r2SCAN predicts that Y3AgGa12 (space group P4/mmm) has a N(E<sub>F</sub>) of 0.31 per eV per atom.
r2SCAN gives Ag<sub>3</sub>Au<sub>2</sub>Zn<sub>3</sub> (space group Pmmm) a N(E<sub>F</sub>) of 0.25 per eV per atom.
r2SCAN predicts that YPd3As2 (space group P-3m1) has a N(E<sub>F</sub>) of 0.49 per eV per atom.
r2SCAN gives Dy2ReB6 (space group Pbam) a N(E<sub>F</sub>) of 0.18 per eV per atom.